Task: estimate the r²SCAN result for the neutral point defect Vac(Sc) (site 3 of 3) in Sc4InBiO [P2_1/m, No. 11] (28 atoms per supercell).
Answer: density of states within about 0.4 eV of the Fermi level 0.703 states/eV per atom

Q: What does LDA+SOC give for BaCaIrZn6 [P3m1, No. 156]?
A: The density of states within about 0.4 eV of the Fermi level is 0.466 states/eV per atom.

Q: What does r2SCAN+rVV10+SOC give for the neutral point defect Vac(Pd) in HfRhPdSn [F-43m, No. 216] (32 atoms per supercell)?
A: The density of states within about 0.4 eV of the Fermi level is 0.565 states/eV per atom.

Q: What does HLE17 give for Mg2Pd5Al [Pbam, No. 55]?
A: The density of states within about 0.4 eV of the Fermi level is 0.217 states/eV per atom.

Q: What does LDA give for the point defect Sn(Ge) (site 1 of 2) in La8Ge5Bi [I-4, No. 82] (1/10 substitution)?
A: The density of states within about 0.4 eV of the Fermi level is 0.637 states/eV per atom.

Task: estimate the mBEEF result for the point defect Sn(Mg) in MgCu3Ga2 [P6_3/mmc, No. 194] (1/6 substitution).
Answer: density of states within about 0.4 eV of the Fermi level 0.290 states/eV per atom

Q: What does HSE give for the neutral point defect Ca(i) in Ca2ZnSn [P4/mmm, No. 123] (32 atoms per supercell)?
A: The density of states within about 0.4 eV of the Fermi level is 0.380 states/eV per atom.

Q: What does AM05 give for the point defect Cd(Zn) (next to 3 Hf, 8 Ni and 3 Zn) in HfNi3Zn2 [P-3m1, No. 164] (1/12 substitution)?
A: The density of states within about 0.4 eV of the Fermi level is 0.601 states/eV per atom.

Task: estimate the MVS result for a neutral Co vacancy in Co2PdAl3 [P4/mmm] (24-atom cell).
Answer: density of states within about 0.4 eV of the Fermi level 0.467 states/eV per atom

Task: estimate the r²SCAN result for Ru substituting for Fe (site 1 of 5) in Mn2Fe9Co [P-6m2] (11.1% Ru) (remark: not the ground state; doubtful).
Answer: density of states within about 0.4 eV of the Fermi level 0.981 states/eV per atom, spin polarisation near the Fermi level -58.16 %, net spin moment of the cell 31.24 μB and largest spin moment on one atom 3.659 μB

Task: estimate the GGA-PBEsol result for Ba3Ta2TiO9 [P-3m1, No. 164].
Answer: density of states within about 0.4 eV of the Fermi level 0.231 states/eV per atom and energy of mixing from BaTiO3 and BaTaO3 in the Pm-3m structure -38.95 meV/atom

Task: estimate the GGA-PBEsol result for Au8Ag3In2 [Cmmm, No. 65] (remark: doubtful).
Answer: density of states within about 0.4 eV of the Fermi level 0.304 states/eV per atom

Q: What does GGA-PBEsol give for the point defect O(N) in LaNiSiN [P4/nmm, No. 129] (1/8 substitution)?
A: The density of states within about 0.4 eV of the Fermi level is 0.455 states/eV per atom.

Task: estimate the mTASK result for Mo substituting for Co in CoNiSi [Pnma] (1 in 8).
Answer: density of states within about 0.4 eV of the Fermi level 0.755 states/eV per atom

Task: estimate the HSE result for Ga12Al6O2N13As3 [P31m, No. 157] (middle impurity pair).
Answer: density of states within about 0.4 eV of the Fermi level 0.089 states/eV per atom

Q: What does SOGGA give for the neutral point defect Vac(Al) in La5GaAl2 [I4/mcm, No. 140] (32 atoms per supercell)?
A: The density of states within about 0.4 eV of the Fermi level is 1.187 states/eV per atom.

Q: What does HSE12s give for the (10-10) surface plane of Mg2NiSi [P6_3/mmc, No. 194] (10.6 Å slab)?
A: The density of states within about 0.4 eV of the Fermi level is 0.289 states/eV per atom.

Task: estimate the r2SCAN+rVV10 result for Co3Cu4 [R-3m, No. 166].
Answer: density of states within about 0.4 eV of the Fermi level 0.560 states/eV per atom, spin polarisation near the Fermi level -50.83 % and largest spin moment on one atom 1.945 μB

Q: What does r2SCAN+SOC give for the point defect Mg(Zn) in PtAu2Zn [P4mm, No. 99] (1/8 substitution)?
A: The density of states within about 0.4 eV of the Fermi level is 0.305 states/eV per atom.

Task: estimate the GGA-PBEsol result for Ti2TaAlIr4Co8 [Fmm2].
Answer: density of states within about 0.4 eV of the Fermi level 1.144 states/eV per atom, spin polarisation near the Fermi level -14.63 %, largest spin moment on one atom 0.596 μB and energy of mixing from TiTaIr2Co4 and TiAlIr2Co4 in the Pmm2 structure 10.47 meV/atom

Task: estimate the r2SCAN+SOC result for the neutral point defect Vac(Ru) (site 5 of 8) in W3MoRu12 [Pmm2, No. 25] (32 atoms per supercell).
Answer: density of states within about 0.4 eV of the Fermi level 0.947 states/eV per atom

Q: What does r²SCAN give for the point defect Cu(Ag) (site 2 of 2) in Ag3SnSe4 [I-42m, No. 121] (1/12 substitution)?
A: The density of states within about 0.4 eV of the Fermi level is 0.538 states/eV per atom.

Q: What does LDA give for CoRhAs2 [Pmn2_1, No. 31]?
A: The density of states within about 0.4 eV of the Fermi level is 0.568 states/eV per atom.

Task: estimate the r²SCAN result for a neutral Mg vacancy in MgRh2In [P4/mmm] (32-atom cell).
Answer: density of states within about 0.4 eV of the Fermi level 0.432 states/eV per atom